## Cd6STe5 (P3m1)
M06-2X results
strong-absorption edge at α = 10 × 10⁴ cm⁻¹: 4.614 eV
optical reflectance for 589 nm light: 15.32 %
RI at 589 nm: 2.286
imaginary part of the refractive index at 589 nm: 0.000
RI at 193 nm: 3.359
imaginary part of the refractive index at 193 nm: 1.462

## double perovskite Ba2CdWO6 (Fm-3m)
r2SCAN results
mean atomic volume: 14.7 Å³ per atom